Relaxed structures from a DFT study of S on N's site next to a vacancy of B in BN (F-43m)

They can include metastable forms, forms that only their symmetry keeps from distorting, and reference structures, such as a clean host or a free molecule. Many lattices were held, and may come from another functional. Learned potentials proposed many of the starting structures, and made any amorphous part.

A supercell with the defect (107 B, 107 N and 1 S atoms, charge -1, net moment 1 μB), relaxed in HSE06:
215
Lattice="0 10.8294 0 -10.8294 0 0 0 0 10.8294" pbc="T T T"
B -7.205 0.011 0.028
B -5.403 1.815 0.005
B -7.219 3.606 0.004
B -3.609 3.609 0.003
B -9.03 5.402 0.006
B -5.412 5.412 0.011
B -1.815 5.403 0.005
B -3.606 7.219 0.004
B -0.012 7.205 0.029
B -5.402 9.03 0.006
B -7.174 7.174 0.12
N -9.912 0.886 0.888
N -6.286 0.93 0.908
N -2.699 0.899 0.9
N -8.118 2.706 0.904
N -4.502 2.712 0.905
N -0.899 2.699 0.9
N -9.931 4.503 0.906
N -6.313 4.506 0.91
N -2.712 4.502 0.905
N -8.119 6.277 0.942
N -4.506 6.313 0.91
N -0.931 6.286 0.908
N -6.277 8.118 0.942
N -2.706 8.118 0.904
N -4.503 9.931 0.906
N -0.887 9.912 0.888
N -9.99 7.997 0.965
N -7.997 9.989 0.965
B -5.404 0.007 1.812
B -10.816 1.785 1.791
B -7.21 1.806 1.81
B -3.6 1.802 1.804
B -9.023 3.6 1.807
B -5.409 3.607 1.811
B -1.802 3.6 1.804
B -7.22 5.394 1.828
B -3.607 5.409 1.811
B -0.008 5.404 1.812
B -9.054 7.205 1.816
B -5.394 7.22 1.828
B -1.806 7.21 1.81
B -10.796 8.99 1.771
B -3.6 9.023 1.807
B -7.205 9.053 1.816
B -8.99 10.795 1.77
B -1.786 10.816 1.791
N -8.111 0.911 2.716
N -4.5 0.906 2.711
N -0.893 0.893 2.698
N -9.925 2.699 2.704
N -6.31 2.711 2.715
N -2.703 2.703 2.708
N -8.121 4.498 2.721
N -4.51 4.51 2.713
N -0.907 4.5 2.711
N -9.933 6.286 2.735
N -6.312 6.312 2.719
N -2.712 6.31 2.715
N -8.12 8.12 2.71
N -4.498 8.121 2.721
N -0.912 8.111 2.717
N -9.912 9.912 2.692
N -6.286 9.933 2.735
N -2.699 9.924 2.704
B -7.21 0.005 3.611
B -3.6 -0.001 3.607
B -9.017 1.8 3.605
B -5.409 1.807 3.612
B -1.798 1.798 3.603
B -7.218 3.607 3.617
B -3.608 3.607 3.612
B 0 3.6 3.607
B -9.03 5.403 3.62
B -5.415 5.414 3.618
B -1.807 5.408 3.612
B -7.223 7.223 3.608
B -3.607 7.218 3.617
B -0.005 7.21 3.611
B -9.02 9.02 3.597
B -5.403 9.03 3.62
B -1.801 9.017 3.605
B -10.816 10.816 3.59
N -9.924 0.899 4.504
N -6.31 0.91 4.516
N -2.703 0.903 4.508
N -8.12 2.71 4.515
N -4.51 2.71 4.515
N -0.903 2.703 4.508
N -9.93 4.502 4.517
N -6.317 4.514 4.52
N -2.71 4.51 4.515
N -8.123 6.315 4.516
N -4.514 6.317 4.52
N -0.91 6.31 4.516
N -9.928 8.118 4.511
N -6.315 8.123 4.516
N -2.711 8.12 4.515
N -8.118 9.928 4.511
N -4.502 9.93 4.517
N -0.899 9.924 4.504
B -9.023 0.002 5.405
B -5.409 0.006 5.412
B -1.802 -0.001 5.405
B -7.218 1.813 5.411
B -3.607 1.807 5.412
B 0 1.802 5.405
B -9.028 3.609 5.413
B -5.416 3.614 5.419
B -1.807 3.607 5.412
B -7.224 5.419 5.42
B -3.614 5.415 5.419
B -0.006 5.409 5.412
B -9.029 7.219 5.411
B -5.419 7.223 5.42
B -1.813 7.218 5.411
B -7.219 9.029 5.411
B -3.609 9.027 5.413
B -0.002 9.023 5.405
N -8.121 0.916 6.303
N -4.51 0.909 6.315
N -0.906 0.906 6.305
N -9.93 2.712 6.307
N -6.317 2.715 6.319
N -2.71 2.71 6.314
N -8.125 4.515 6.32
N -4.517 4.517 6.322
N -0.909 4.51 6.315
N -9.935 6.313 6.311
N -6.324 6.324 6.327
N -2.715 6.317 6.319
N -8.125 8.125 6.315
N -4.515 8.125 6.319
N -0.916 8.121 6.303
N -9.931 9.931 6.307
N -6.313 9.935 6.311
N -2.712 9.93 6.307
B -7.22 0.023 7.199
B -3.607 0.006 7.214
B -0.007 0.007 7.209
B -9.03 1.815 7.208
B -5.414 1.813 7.219
B -1.807 1.807 7.213
B -7.223 3.615 7.224
B -3.614 3.614 7.22
B -0.006 3.607 7.214
B -9.035 5.412 7.216
B -5.422 5.422 7.227
B -1.813 5.414 7.219
B -7.233 7.233 7.229
B -3.615 7.223 7.224
B -0.023 7.22 7.199
B -9.03 9.03 7.207
B -5.412 9.035 7.216
B -1.815 9.03 7.208
N -9.933 0.93 8.091
N -6.312 0.914 8.116
N -2.711 0.91 8.114
N -8.123 2.712 8.119
N -4.514 2.715 8.122
N -0.91 2.711 8.115
N -9.935 4.506 8.118
N -6.324 4.523 8.129
N -2.715 4.514 8.122
N -8.14 6.324 8.129
N -4.523 6.324 8.129
N -0.914 6.312 8.117
N -9.967 8.118 8.081
N -6.324 8.14 8.129
N -2.712 8.123 8.119
N -4.506 9.935 8.117
N -0.931 9.933 8.091
N -8.118 9.966 8.081
B -9.053 0.011 9.01
B -5.394 0.023 9.025
B -1.806 0.005 9.015
B -7.223 1.803 9.028
B -3.607 1.813 9.023
B -0.005 1.806 9.015
B -9.029 3.606 9.024
B -5.419 3.615 9.028
B -1.813 3.607 9.023
B -7.233 5.424 9.038
B -3.615 5.419 9.028
B -0.023 5.394 9.025
B -9.144 7.174 8.979
B -5.424 7.233 9.038
B -1.804 7.223 9.028
B -3.606 9.029 9.024
B -7.174 9.144 8.979
B -0.011 9.053 9.01
N -9.989 9.989 9.802
N -8.119 0.905 9.924
N -4.498 0.916 9.925
N -0.911 0.911 9.916
N -9.928 2.706 9.923
N -6.315 2.712 9.928
N -2.71 2.71 9.925
N -8.125 4.51 9.93
N -4.515 4.515 9.93
N -0.916 4.498 9.925
N -9.967 6.277 9.923
N -6.324 6.324 9.944
N -2.712 6.315 9.928
N -4.51 8.125 9.93
N -0.905 8.12 9.924
N -2.706 9.928 9.923
N -6.276 9.966 9.923
S -8.347 8.348 10.152
B -3.6 0.002 10.828
B -9.02 1.792 10.825
B -1.8 1.8 10.822
B -0.002 3.6 10.828
B -1.792 9.02 10.825
B -10.795 10.795 10.795
